zinc-blende InP (F-43m) by DFT (PBEsol) -> bulk elastic modulus 66 GPa; vs measured: bulk modulus 71.1 GPa (zincblende, single crystal, 300 K, from measured elastic constants, ultrasonic wave velocities)